Calculated properties

ωB97X-D3(BJ) run on gaseous CuBr⁻, doublet, anion of: copper monobromide finished: copper–bromine distance = 2.354 Å